Computed values

[harmonic transition-state theory on optB88-vdW//rev-vdW-DF2] the reaction (MeCp)* → cyclo[C(CH2)CHCHCHCH]* + H* on Hf/N-terminated HfN(100) (remark: the same calculation in rev-vdW-DF2 missed its lab check on barriers): decadic logarithm of the forward rate coefficient in s⁻¹ at 200 °C = 2.1, decadic logarithm of the forward rate coefficient in s⁻¹ at 300 °C = 3.9, decadic logarithm of the forward rate coefficient in s⁻¹ at 400 °C = 5.1, base-10 logarithm of the per-site reverse rate constant in s⁻¹ at 300 °C and unit coverages = -1.1
[RPBE ΔSCF on r2SCAN+rVV10 geometries] bare Ta(110), O atom (bonded to C, and to 3 Ta of the surface) of intact adsorbed acetylacetone (enol), coverage 0.81 per nm² (remark: not checked against measurements): core-level O 1s binding-energy shift (relative to O bonded to C in gaseous Hacac, after adding the adsorbate-free surface's work function) = -0.50 eV
[ωB97M-V//ωB97X-D3(BJ)] gas-phase abstraction Ru(cymene)(chd) + CH3 → Ru(cyclo[C(C(CH3)2)CHCHC(CH3)CHCH])(chd) + CH4, chd: 1,3-cyclohexadiene, cymene: p-cymene (remark: this method missed its lab check on activation energies): ΔH‡ (298 K, doublet path, vs. separated reactants) = 30.5 kJ mol⁻¹
[r2SCAN+rVV10 on rescaled rev-vdW-DF2 geometries] Nb in place of one W atom 3.1 Å below the W(100) surface (remark: the same calculation in rev-vdW-DF2 missed its lab check on pure metals): formation energy of substitutional Nb on the W site (referenced to the elemental solids) = -0.34 eV, energy of the impurity at this site relative to the same kind of site 4.6 Å deep (negative means more stable here) = -0.15 eV
[r2SCAN+rVV10 on rescaled r2SCAN geometries] TaN (tantalum mononitride) (#187), bound S–vacancy pair, with the vacancy on the N site,, S coordinated by 6 Ta and 8 N, vacancy formation energy included, S from H2S releasing H2, removed N referenced to elemental N (remark: not checked against measurements): energy of solution ΔE_sol (ZPE not included) = 3.11 eV, heat of solution with the ZPE correction calculated in r2SCAN = 3.06 eV
[rev-vdW-DF2] clean MgO(100), ordered monolayer of the sulfonic acid C10H5F17O3S (R-SO3H → RSO3* + H*, R = 1H,1H,2H,2H-perfluorodecyl, H* on a surface anion), packing density 3.79 molecules/nm², 2 per supercell (remark: this kind of calculation missed its lab check): adlayer thickness from the outermost atom of the uncoated surface to that of the adsorbates, disregarding hydrogen = 15.7 Å
[LAK on r2SCAN geometries] indium gallium oxide (amorphous, 2 In per 1 Ga), Ga atom (bonded to 4 O; 2.94 Å from the defect) at an O vacancy (charge +2; the missing O was bonded to 3 In; nearest metals In at 2.3 Å, In at 2.6 Å, Ga at 2.9 Å, In at 3.3 Å and Ga at 3.4 Å) (remark: such values missed their lab check; a learned potential made the glass): C_Q(⁷¹Ga) = 19.1 MHz
[r2SCAN+rVV10] Al0.75Sc0.25N in the flat-layer P6_3/mmc-type hexagonal structure (planarity imposed), with Mg on 8.33% and Zr on 8.33% of cation sites, stress-free, Al28Sc12Zr4Mg4N48 SQS supercell, one configuration: ECN of Al = 4.4, mean bond length at Al sites = 1.973 Å, ECN of Zr = 4.8, mean bond length at Zr sites = 2.099 Å, ECN of Sc = 4.8, mean bond length at Sc sites = 2.117 Å
[r2SCAN+rVV10] Sb in place of Si at the Pnma NiSi(010)–2L graphene coincidence interface, preferred site, 1 solute/1.13 nm², 4:21 surface cells, twisted by 12.6°, graphene strained by 2.4% and 1% in plane (remark: an idealized interface, with no sites tried inside the graphene): distance between the antimony solute and its closest nickel neighbor = 2.53 Å, distance between the antimony solute and its closest silicon neighbor = 3.00 Å, distance between the antimony solute and its closest carbon neighbor = 3.25 Å, Bader charge of the antimony solute = 0.22 e, Voronoi volume V_V of solute Sb = 21.4 Å^3
[DFT (PBEsol)] hydroxylated α-cristobalite SiO2(101) (single silanols, 4.9 OH/nm²), band of the Hf-C stretch of CH3 bonded to Hf (mixed with the torsion of OH bonded to Si; one mode per cell) at the reacting site after the step O-H* + Hf(MeCp)2Me(OMe) → O-Hf(MeCp)2Me* + MeOH, A_cell = 1.6 nm² (remark: not checked against measurements; the product may have lower forms; rough, from few k-points): IR band intensity per simulation cell (sum over both field directions parallel to the surface) = 36 km/mol
[HSE06-D3(BJ)//r2SCAN+rVV10] bare hexagonal La2O3(0001), etch step Cl2(g) → Cl (on 1 La) + Cl (on 2 La and 1 O) (Cl2 breaking its Cl-Cl bond), 1.20 nm² cell (remark: the molecule's bond ends only stretched, and its full parting wasn't followed): computed electronic gap of the thin slab model with surface-bound products, counting surface states = 4.28 eV
[rev-vdW-DF2] hydroxylated monoclinic HfO2(-111), with 2.3 terminal OH and 2.3 bridging OH per nm², band of the bend of OH bonded to two Hf (the higher in wavenumber of 2 such; one mode per cell) at the reacting site before the step O-H* + Ru(EtCp)(dmpd) → O-Ru(EtCp)* + Hdmpd (dmpd = 2,4-dimethylpentadienyl), 1.3 nm² cell (remark: such values missed their lab check in r2SCAN+rVV10): harmonic vibrational frequency = 1080 1/cm